compound & symmetry & system & method & density of states within about 0.2 eV of the Fermi level [states/eV per atom] \\
\hline
TaNbNi & No. 70 & (010) facet, 8.4 Å thick & DFT (r2SCAN) & 1.011 \\